Simulation summary

r2SCAN+U gives NpSrLi2F8 (space group C2) a magnetic polarization J of 0.22 T.